Simulation summary

tetragonal TiRuAl5 intermetallic (No. 123) | LDA | mean density of states in a window of roughly ±0.2 eV centred on EF 0.428 states/eV per atom
tetragonal indium aluminum selenide (In2AlSe4) (No. 82), -1.5% biaxial strain in the (001) plane | r2SCAN | mean density of states in a window of roughly ±0.2 eV centred on EF 0.330 states/eV per atom | strain energy per atom 0.924 meV atom⁻¹ | mean in-plane stress σ∥ (positive = tensile) -0.358 GPa
tetragonal ZrPt6Ag intermetallic (No. 123), -2.4% biaxial strain in the (001) plane | SCAN | mean density of states in a window of roughly ±0.2 eV centred on EF 0.769 states/eV per atom
Ni2AgSn6 (C2/m), -0.75% biaxial strain in the (001) plane | r2SCAN | mean density of states in a window of roughly ±0.2 eV centred on EF 0.420 states/eV per atom | strain energy per atom 0.525 meV atom⁻¹ | mean in-plane stress σ∥ (positive = tensile) -0.457 GPa